DFT results

According to r2SCAN, cleavage through a sheet of interstitial N in the (111) plane of Cu [Fm-3m] (4.52 N per nm² or 1 per 4 primitive cells of the plane, neutral cell, cut between atomic planes 2.06 Å apart) has a traction at a rigid opening displacement of 2.2 Å of 3.04 GPa.
At the ωB97M-V//ωB97X-D3(BJ) level, the gas-phase insertion WOF4 + SiCl2 → WO(SiCl2F)F3 shows an Eckart tunnelling correction κ for the highest-energy TS at 100 °C of 1, an Eckart tunnelling correction κ for the highest-energy TS at 200 °C of 1, an Eckart tunnelling correction κ for the highest-energy TS at 300 °C of 1 and an Eckart tunnelling correction κ for the highest-energy TS at 400 °C of 1.